Within r²SCAN+rVV10, a Cl atom (in ClH2Si; bonded to Si; accepting an H bond from O) of the adsorbed product of the step O-H* + SiH2Cl2 → O-SiH2Cl* + HCl on Ge(100)-(2×1) slab with one OH at the same end of every dimer in a row and one H at the opposite end (surface coverage 0.78 nm⁻²) (remark: the product may have lower forms) is found to have a Cl–Si bond length of 2.09 Å, a r(H···A) as hydrogen-bond acceptor from O–H of 2.44 Å and a vertical distance above the highest heavy atom of the adsorbate-free surface of 0.5 Å.
A surface Cl atom (bonded to Si, and to Al of the adsorbate; level with the adsorbate-free surface's top heavy atom) beside reacted AlMe2Cl (split into CH3AlCl2 (with Cl from the slab, on Cl) and CH3 (on Si)) on α-cristobalite SiO2(101) with 4.9 Cl per nm² (coverage 0.61 per nm²) was studied in r²SCAN+rVV10 (remark: other products may be lower), where its Cl–Si bond length equals 2.07 Å and its length of the Cl-Al bond to the adsorbed species equals 2.56 Å.